First-principles data

Within DFT-r2SCAN, RbKAuP (Ama2) is found to have a calculated energy gap of 1.17 eV.
Cs3RbK2BiAs (P3m1, no. 156) (2 + 2 superlattice) was studied in DFT-HSE06, where its calculated energy gap equals 0.43 eV.
TaAs2 (C2/m, no. 12) was studied in DFT-HSE06, where its calculated energy gap equals 0.00 eV.
Within DFT-HSE06, a sheet of CoSe (two layers, turned 180°, Se over Se) is found to have a calculated energy gap of 0.00 eV.
CsZnP (P63/mmc, no. 194) was studied in DFT-HSE06, where its calculated energy gap equals 1.09 eV.
Within DFT-r2SCAN, Ce2CuAgO2S2 (P21/m, no. 11) (2 + 2 superlattice) is found to have a calculated energy gap of 0.00 eV.
BaLaNO (R3m) was studied in DFT-HSE06, where its calculated energy gap equals 1.94 eV.
Within DFT-PBEsol, Ta2NiIrP2 (P21/m, no. 11) (4 + 4 superlattice) is found to have a calculated energy gap of 0.00 eV.
Within DFT-HSE06, Rb2ZrI3Br3 (R-3m, no. 166) (2 + 2 superlattice) is found to have a calculated energy gap of 2.98 eV.
Au2MnRhS4 (P2, no. 3) (1 + 1 superlattice) was studied in optPBE-vdW, where its calculated energy gap equals 0.00 eV.
PbMgSeTe (P63mc, no. 186) was studied in r²SCAN0, where its calculated energy gap equals 2.52 eV.
Cu3Au-type PtCu3 was studied in DFT (LDA), where its calculated energy gap equals 0.00 eV. In the lab, it shows a band gap of 0 eV (ordered L1_2, metallic, no gap).
TiS2 (P63/mmc, no. 194) was studied in PBEsol+DMFT, where its calculated energy gap equals 0.00 eV. As measured, TiS2 (P-3m1) has a band gap of 0.2 eV (approximate, degenerate semiconductor).
Within DFT-HSE06, La2NiCuAs2 (P-6m2) is found to have a calculated energy gap of 0.00 eV.
Within DFT-HSE06, SnGeO4 (Cmmm) is found to have a calculated energy gap of 3.06 eV.
Within DFT (LDA), RbCsKCu3P2 (R-3m, no. 166) (2 + 2 superlattice) is found to have a calculated energy gap of 1.29 eV.
ordered Hf0.5Zr0.5Nb (Cmm2, no. 35) was studied in vdW-DF2, where its calculated energy gap equals 0.00 eV.
Within HSE12, TaTeSe3 (Ama2) is found to have a calculated energy gap of 0.00 eV.
Within DFT (LDA), MoWIrPt5 (Amm2, no. 38) (1 + 1 superlattice) is found to have a calculated energy gap of 0.00 eV.
Nb3Ti2Mo2 (R-3m) was studied in DFT-HSE06, where its calculated energy gap equals 0.00 eV.
LiIn2AsS2 (I-4m2, no. 119) was studied in r²SCAN+D3(BJ), where its calculated energy gap equals 1.17 eV.
Within WC, ordered Ta0.5Nb0.5Co3 (P4/mmm, no. 123) (1 + 1 superlattice) is found to have a calculated energy gap of 0.00 eV.
Within DFT-HSE06, AgInS2 (R3m, no. 160) is found to have a calculated energy gap of 0.00 eV. Experimentally, AgInS2 (phase not stated) has a band gap of 1.9 eV (300 K, thermal gap).
SrHgBi (P63mc, no. 186) was studied in TASK, where its calculated energy gap equals 0.00 eV.